Simulation summary

ferroelectric orthorhombic hafnia, Zr dopant on a Hf site neighboring a Ti dopant on a Hf site (ZrHf–TiHf), charge -2, spin 1, about C1 symmetry, nucleus: Hf with 7 O at 2.06 to 2.22 Å, 3.45 Å from the atom with the most spin
functional: PBEsol on HSE06 geometries
remark: the electron may be partly the host's own
net spin within the atom's Voronoi cell: 0.019 electrons

cubic diamond (carbon), substitutional Sn neighboring substitutional N (SnC–NC), charge 0, spin 1/2, about Cs symmetry, nucleus: Sn with 1 N at 1.85 Å and 3 C at 1.88 to 1.92 Å, part of the defect, 2.61 Å from the atom with the most spin
functional: DD-PBE0 on HSE06 geometries
net spin within the atom's Voronoi cell: 0.006 electrons

tetragonal SrTiO3 [I4/mcm], Ru on Ti's site, charge +1, spin 3/2, about C1 symmetry, nucleus: Ti with 6 O at 1.87 to 2.04 Å, 3.93 Å from the atom with the most spin, mean of 3 alike
functional: HSE06
remark: some of the distortion may be the host's own
net spin within the atom's Voronoi cell: 0.001 electrons
p-orbital spin population in the atom's PAW sphere: -0.001 electrons

ordered Hf0.5Zr0.5O2 [Pc, No. 7], Y dopant on a Zr site neighboring an Al dopant on a Zr site (YZr–AlZr), polar orthorhombic phase, Hf and Zr in alternate (001) planes, charge -1, spin 1/2, about C1 symmetry, nucleus: Hf with 7 O at 2.06 to 2.32 Å, 3.58 Å from the atom with the most spin
functional: r²SCAN on HSE06 geometries
remark: this charge is never the stable one
net spin within the atom's Voronoi cell: -0.001 electrons

c-silicon, interstitial Ca atom (Ca_i), charge 0, spin 1, about C3v symmetry, nucleus: Si with 4 Si at 2.35 to 2.36 Å, 5.97 Å from the atom with the most spin, mean of 6 alike
functional: HSE06
remark: probably depends on the cell's size
net spin within the atom's Voronoi cell: 0.009 electrons
PAW-sphere s spin population of the atom: 0.002 electrons
p-orbital spin population in the atom's PAW sphere: 0.001 electrons

rutile tin dioxide [P42/mnm, No. 136], Zn dopant on a Sn site neighboring a Ta dopant on a Sn site (ZnSn–TaSn), charge +1, spin 1, about C1 symmetry, nucleus: Ta with 6 O at 1.86 to 2.09 Å, part of the defect, 4.9 Å from the atom with the most spin
functional: HSE06
net spin within the atom's Voronoi cell: -0.002 electrons
PAW-sphere s spin population of the atom: -0.001 electrons
atomic d spin population ρ_d (PAW sphere): -0.002 electrons

zincblende gallium arsenide [F-43m, No. 216], Ga antisite on the As site neighboring an As antisite on the Ga site (GaAs–AsGa), charge +1, spin 1/2, about Cs symmetry, nucleus: Ga with 3 As at 2.43 to 2.48 Å and 1 Ga at 2.49 Å, 2.49 Å from the atom with the most spin, mean of 2 alike
functional: DD-PBE0 on HSE06 geometries
remark: probably depends on the cell's size; sensitive to the k-mesh
net spin within the atom's Voronoi cell: 0.104 electrons

3C-gallium phosphide, Zn dopant on a Ga site neighboring a Mg dopant on a Ga site (ZnGa–MgGa), charge -1, spin 1/2, about Cs symmetry, nucleus: P with 4 Ga at 2.36 to 2.37 Å, 7.54 Å from the atom with the most spin
functional: r²SCAN on HSE06 geometries
remark: probably depends on the cell's size
net spin within the atom's Voronoi cell: 0.030 electrons

4H-SiC [P63mc], Si on C's site next to Ti on Si's site, 4H polytype, charge +1, spin 1/2, on the quasi-cubic site of C and the quasi-cubic site of Si, about C3v symmetry, nucleus: Si with 4 C at 1.89 to 1.90 Å, 3.36 Å from the atom with the most spin
functional: r²SCAN on HSE06 geometries
net spin within the atom's Voronoi cell: 0.001 electrons

rutile TiO2 [P42/mnm], Ir on Ti's site, charge +3, spin 1, about D2h symmetry, nucleus: O with 3 Ti at 1.93 to 2.01 Å, 3.5 Å from the atom with the most spin, mean of 4 alike
functional: r²SCAN on HSE06 geometries
remark: the ground state is unsure
net spin within the atom's Voronoi cell: 0.014 electrons

baddeleyite (zirconium dioxide), interstitial H atom neighboring an Al dopant on a Zr site (H_i–Al_Zr), charge -1, spin 1/2, about C1 symmetry, nucleus: Zr with 7 O at 2.08 to 2.41 Å, with the most spin
functional: PBEsol on HSE06 geometries
remark: this charge is never the stable one
net spin within the atom's Voronoi cell: 0.252 electrons

w-aluminum nitride, Ti dopant on an Al site neighboring an O dopant on a N site (TiAl–ON), charge +1, spin 1/2, about Cs symmetry, nucleus: Ti with 3 N at 1.94 to 2.07 Å and 1 O at 2.10 Å, part of the defect and with the most spin
functional: HSE06
net spin within the atom's Voronoi cell: 0.888 electrons
PAW-sphere s spin population of the atom: 0.007 electrons
p-orbital spin population in the atom's PAW sphere: 0.006 electrons
atomic d spin population ρ_d (PAW sphere): 0.837 electrons

zircon-type ZrSiO4, F dopant on an O site (FO), charge 0, spin 1/2, about Cs symmetry, nucleus: Zr with 8 O at 2.12 to 2.31 Å, 3.63 Å from the atom with the most spin
functional: r²SCAN on HSE06 geometries
remark: this charge is never the stable one
net spin within the atom's Voronoi cell: 0.009 electrons

zircon-type hafnium silicate, Y dopant on a Hf site neighboring a F dopant on an O site (YHf–FO), charge +1, spin 1/2, about Cs symmetry, nucleus: Y with 7 O at 2.16 to 2.45 Å and 1 F at 2.30 Å, part of the defect, 2.45 Å from the atom with the most spin
functional: HSE06
net spin within the atom's Voronoi cell: -0.005 electrons
PAW-sphere s spin population of the atom: -0.001 electrons
p-orbital spin population in the atom's PAW sphere: -0.003 electrons
atomic d spin population ρ_d (PAW sphere): -0.006 electrons

beta-silicon nitride [P63/m, No. 176], Mg dopant on a Si site neighboring a Ge dopant on a Si site (MgSi–GeSi), charge -1, spin 1/2, about Cs symmetry, nucleus: Si with 4 N at 1.72 to 1.73 Å, 1.73 Å from the atom with the most spin
functional: PBEsol on HSE06 geometries
net spin within the atom's Voronoi cell: 0.006 electrons

hexagonal La2O3 [P-3m1], Zr on La's site next to a vacancy of O, charge 0, spin 1/2, on the O site with 4 La at a mean 2.39 Å, about Cs symmetry, nucleus: La with 7 O at 2.37 to 2.77 Å, 5.04 Å from the atom with the most spin
functional: HSE06
remark: this charge is never the stable one
net spin within the atom's Voronoi cell: 0.034 electrons
p-orbital spin population in the atom's PAW sphere: 0.001 electrons
atomic d spin population ρ_d (PAW sphere): 0.014 electrons
f-projected spin magnetization within the atom's PAW sphere: 0.005 electrons

β-Ga2O3 [C2/m], Pd on Ga's site, charge -1, spin 1, on the Ga site with 6 O at a mean 2.00 Å, about Cs symmetry, nucleus: Ga with 4 O at 1.84 Å, 3.29 Å from the atom with the most spin
functional: PBEsol on HSE06 geometries
net spin within the atom's Voronoi cell: 0.001 electrons

α-quartz SiO2 [P3221], Mg on Si's site next to Sn on Si's site, charge -1, spin 1/2, about C1 symmetry, nucleus: Si with 4 O at 1.60 to 1.62 Å, 4.62 Å from the atom with the most spin
functional: DD-PBE0 on HSE06 geometries
remark: HSE06, which gave the structure, may spread the hole too far
net spin within the atom's Voronoi cell: 0.000 electrons

zincblende Si0.5Ge0.5, P dopant on a Si site neighboring a P dopant on a Ge site (PSi–PGe), an ordered alloy, charge +1, spin 1/2, about C3v symmetry, nucleus: P with 3 Si at 2.30 Å, part of the defect, 2.68 Å from the atom with the most spin
functional: r²SCAN on HSE06 geometries
net spin within the atom's Voronoi cell: 0.287 electrons

diamond-cubic germanium, interstitial H atom neighboring substitutional Sn (H_i–Sn_Ge), at the measured lattice, charge 0, spin 1/2, about C3v symmetry, nucleus: Ge with 1 H at 1.64 Å, 3 Ge at 2.45 Å and 1 Sn at 2.84 Å, 2.84 Å from the atom with the most spin
functional: DD-PBE0 on HSE06 geometries
remark: this charge is never the stable one; sensitive to the k-mesh
net spin within the atom's Voronoi cell: 0.036 electrons

zincblende indium phosphide [F-43m, No. 216], Na dopant on an In site (NaIn), charge -1, spin 1/2, about C3v symmetry, nucleus: P with 3 In at 2.55 to 2.56 Å and 1 Na at 2.79 Å, with the most spin
functional: PBEsol on HSE06 geometries
net spin within the atom's Voronoi cell: 0.435 electrons